Calculated properties

* Ni3C (R-3c), -1% uniaxial strain along [11-20]: BEEF-vdW mean atomic volume 10.0 Å^3/atom
* VSiSb (#129): DFT (PBEsol) ρλ perpendicular to the c-axis 41.02 10⁻¹⁶ Ω m², out-of-plane (c-axis) ρλ product 52.36 10⁻¹⁶ Ω m², Poisson's ratio (Hill) 0.180, polycrystalline P-wave velocity 6.528 km/s, S-wave velocity of the polycrystalline material 4.079 km/s, Debye temperature derived from elastic moduli 530.6 K
* CaSc2ZrO6 (R-3): DFT (r2SCAN) (remark: without LO-TO splitting) highest optical phonon frequency at Γ 699 cm-1
* HfTiPd₂Cu₂Al₂ (#115): MS-PBEl DOS within ~0.2 eV of E_F 0.451 states/eV per atom
* BiInO3 (Pna21): DFT (r2SCAN) calculated band gap 3.47 eV
* delafossite YCuO₂ (#166), [112̄0] axis strained uniaxially by +1%: DFT (PBEsol) (remark: without LO-TO splitting) highest optical phonon frequency at Γ 675 cm-1
* Heusler ScPd2Sn (Fm-3m): DFT (r2SCAN) DOS within ~0.2 eV of E_F 0.442 states/eV per atom, average v_F 5.366 10⁵ m/s, ħω_p (directional average) 4.516 eV, ρ × λ (directional average) 14.09 10⁻¹⁶ Ω m²
* Zr₃AgZn₂ (#123): DFT (r2SCAN) frequency of the lowest Γ-point optical mode (negative values denote imaginary frequencies) 80.56 cm-1
* TaTiMo₂ (#12), with the lattice vectors of TaWMo₂: DFT (r2SCAN) avg. NN distance r_NN 2.751 Å, Ti-site bond length averaged over the 8 nearest neighbours 2.761 Å
* TlHSe (#6): PBE0 calculated band gap 1.51 eV
* HfMgAl₂ (#123), with the lattice vectors of HfZnAl₂: DFT (r2SCAN) avg. NN distance r_NN 2.844 Å, Mg-site bond length averaged over the 12 nearest neighbours 2.849 Å
* RuSi (Pnma): PET-OMAD-S (machine-learned potential) K_0 228 GPa
* SiSe₂ (#72), under an applied pressure of 2 GPa: r2SCAN+D3(BJ) frequency of the lowest Γ-point optical mode (negative values denote imaginary frequencies) 71.37 cm-1
* Li₂LuYSe₄ (#10): DFT (PBEsol) (remark: without LO-TO splitting) highest optical phonon frequency at Γ 267 cm-1
* CsKSe (R-3m): DFT (PBEsol) formation energy per atom -1.08 eV atom⁻¹
* MgCd2HgSeTe3 (Cm): DFT (r2SCAN) mean atomic volume 33.3 Å^3/atom
* LiZrIrPb (#216): hybrid DFT (HSE06) (remark: without LO-TO splitting) highest optical phonon frequency at Γ 356 cm-1
* PtN2O2 (R-3m), +1.5% biaxial strain in the (0001) plane: DFT (LDA) (remark: doubtful: it relaxed to a cell whose proportions differ from the given one's by over 8%) mean atomic volume 12.5 Å^3/atom
* BaSr₂Si₆ (#148): DFT (r2SCAN) K_0 59 GPa
* TaNb₂N₃ (#123): MACE-MPA-0 (machine-learned potential) frequency of the lowest Γ-point optical mode (negative values denote imaginary frequencies) 45.41 cm-1
* orthorhombic Sb2Se3 (Pnma), +2% uniaxial strain along [001]: B3PW91 calculated smallest direct gap 2.061 eV; vs observed: unstrained Sb2Se3 (orthorhombic, Pnma): smallest direct gap = 1.17 eV (298 K)
* bromellite (BeO), [11̄00] axis strained uniaxially by +1%: DFT (LDA) average ε_∞ 3.117, long-wavelength index of refraction (isotropic average) 1.766; vs observed: unstrained BeO (P63mc): electronic permittivity = 2.9 (square of refractive index); unstrained BeO (hexagonal, P63mc): refractive index = 1.72 (at 589 nm)
* ZrTaRu₂ (#225): DFT (PBEsol) mean atomic volume 16.1 Å^3/atom
* Ba2La2O2Se2S (C2/m): DFT (r2SCAN) mean S–neighbor distance (5 nearest neighbors) 3.053 Å, mean Se–neighbor distance (5 nearest neighbors) 3.297 Å